First-principles data

one Cr atom on free-standing monolayer h-BN with a 21.8° tilt boundary of pentagons and heptagons, with N-N bonds, where it lands from above, in a periodic sheet of 96 atoms
functional: r²SCAN+rVV10
remark: the cell has a second, opposite boundary
HOMO energy relative to the vacuum level on the atom's side: -3.69 eV
E_LUMO − E_vac (atom side): -2.24 eV

lone aluminum atom on a free-standing one-layer 1H-MoS2 membrane with a top-side S vacancy dimer, adatom arriving from the upper side, at its relaxed position, 79-atom periodic layer
functional: HSE06+rVV10 on r²SCAN+rVV10 geometries
HOMO energy relative to the vacuum level on the atom's side: -5.59 eV
E_LUMO − E_vac (atom side): -4.79 eV

one Ag atom on free-standing monolayer 1H-WS2 with two neighbouring empty S columns, where it lands, in a periodic sheet of 77 atoms
functional: HSE06+rVV10 on r²SCAN+rVV10 geometries
HOMO energy relative to the vacuum level on the atom's side: -5.45 eV
E_LUMO − E_vac (atom side): -4.58 eV

Zn adatom on suspended single-layer 1H-MoS2 with a single Nb_Mo substitution, adsorption site, 81-atom periodic sheet
functional: r²SCAN+rVV10
HOMO energy relative to the vacuum level on the atom's side: -5.64 eV
E_LUMO − E_vac (atom side): -4.59 eV